Calculated properties

- tetragonal AgCuZnSiTe4 (space group I-4): DFT (r2SCAN) D_calc 5.71 g/cm^3, formation energy ΔEcp relative to the most competing phases 1 meV/atom, cohesive energy 2.98 eV/atom
- orthorhombic dicadmium stannate: r2SCAN+rVV10 D_calc 7.70 g/cm^3, formation energy ΔEcp relative to the most competing phases -18 meV/atom, cohesive energy 4.12 eV/atom
- triclinic AgHg7As16 (space group P1): r2SCAN+rVV10 D_calc 7.28 g/cm^3, formation energy ΔEcp relative to the most competing phases 68 meV/atom, cohesive energy 2.32 eV/atom, density of states at the Fermi energy 0.28 per eV per atom
- triclinic Ga8P8PoSe31 (space group P1): optB86b-vdW D_calc 4.30 g/cm^3, formation energy ΔEcp relative to the most competing phases 37 meV/atom
- cubic In3GaSb4 (space group P-43m): r2SCAN+rVV10 D_calc 5.66 g/cm^3, formation energy ΔEcp relative to the most competing phases 12 meV/atom, cohesive energy 2.96 eV/atom
- hexagonal KCaPt6B2 (space group P6/mmm): r2SCAN+rVV10 D_calc 13.72 g/cm^3, formation energy ΔEcp relative to the most competing phases 41 meV/atom, cohesive energy 5.78 eV/atom, density of states at the Fermi energy 0.25 per eV per atom
- hexagonal PaAg2 (space group P6/mmm), nonmagnetic calculation: r2SCAN+rVV10 D_calc 12.12 g/cm^3, cohesive energy 4.30 eV/atom, density of states at the Fermi energy 0.565 per eV per atom
- cubic Si28BC3 (space group I-43m): B3LYP D_calc 2.42 g/cm^3, formation energy ΔEcp relative to the most competing phases 240 meV/atom
- rhombohedral Ga4C3 (space group R-3m), nonmagnetic calculation: DFT (r2SCAN) D_calc 6.06 g/cm^3, cohesive energy 4.42 eV/atom
- rhombohedral Hf5CN3F (space group R3m), nonmagnetic calculation: DFT (r2SCAN) D_calc 11.60 g/cm^3, cohesive energy 7.15 eV/atom, density of states at the Fermi energy 0.449 per eV per atom
- YGa8V7O24 (space group P-3m1): r2SCAN+U D_calc 5.45 g/cm^3, formation energy ΔEcp relative to the most competing phases 59 meV/atom
- tetragonal Ni13Zn3 (space group I4/mmm): DFT (r2SCAN) D_calc 9.14 g/cm^3, formation energy ΔEcp relative to the most competing phases 16 meV/atom, cohesive energy 4.14 eV/atom, density of states at the Fermi energy 0.78 per eV per atom
- tetragonal bismuth copper oxysulfide (BiCuOS) (space group P4/nmm): DFT (r2SCAN) D_calc 8.29 g/cm^3, formation energy ΔEcp relative to the most competing phases -27 meV/atom, cohesive energy 3.76 eV/atom
- monoclinic Sr2Zn2As3 (space group C2/m): DFT (r2SCAN) D_calc 5.25 g/cm^3, formation energy ΔEcp relative to the most competing phases -2 meV/atom, cohesive energy 3.12 eV/atom
- MgHgZn2Se4 (space group I-4): DFT (r2SCAN) D_calc 5.55 g/cm^3, formation energy ΔEcp relative to the most competing phases 13 meV/atom, cohesive energy 2.75 eV/atom
- MgAgAs-type LuPtSb: DFT (r2SCAN) D_calc 11.93 g/cm^3, formation energy ΔEcp relative to the most competing phases -215 meV/atom, cohesive energy 5.50 eV/atom
- tetragonal Pd5SnSi (space group P4/mmm): DFT (r2SCAN) D_calc 10.27 g/cm^3, formation energy ΔEcp relative to the most competing phases -21 meV/atom, cohesive energy 4.66 eV/atom, density of states at the Fermi energy 0.15 per eV per atom
- monoclinic CoMnSb2O6 (space group C2/c): r2SCAN+U D_calc 6.24 g/cm^3, formation energy ΔEcp relative to the most competing phases 180 meV/atom
- tetragonal Sc3Ga2Ge3 (space group I4cm): DFT (r2SCAN) D_calc 5.61 g/cm^3, formation energy ΔEcp relative to the most competing phases 35 meV/atom, cohesive energy 4.33 eV/atom, density of states at the Fermi energy 0.45 per eV per atom
- tetragonal KIn2Bi3 (space group P-421m): r2SCAN+rVV10 D_calc 7.48 g/cm^3, formation energy ΔEcp relative to the most competing phases 9 meV/atom, cohesive energy 2.52 eV/atom, density of states at the Fermi energy 0.07 per eV per atom
- monoclinic Na2ZrSe3 (space group C2/m): r2SCAN+rVV10 D_calc 4.40 g/cm^3, formation energy ΔEcp relative to the most competing phases -81 meV/atom, cohesive energy 4.27 eV/atom
- monoclinic CsC2N5 (space group C2/c): DFT (r2SCAN) D_calc 2.72 g/cm^3, formation energy ΔEcp relative to the most competing phases 247 meV/atom, cohesive energy 4.92 eV/atom
- monoclinic ScSb3Se6 (space group P21/m): r2SCAN+rVV10 D_calc 5.50 g/cm^3, formation energy ΔEcp relative to the most competing phases 58 meV/atom, cohesive energy 3.52 eV/atom
- orthorhombic CaBi2O5 (space group Pbca): DFT (r2SCAN) D_calc 7.27 g/cm^3, formation energy ΔEcp relative to the most competing phases 8 meV/atom, cohesive energy 4.28 eV/atom